| Compound | Symmetry | System | Theory | E_vac − E_CBM [eV] |
|---|---|---|---|---|
| orthorhombic BaCl2 | Pnma | (001) surface, 18.7 Å film | rev-vdW-DF2 | 1.89 |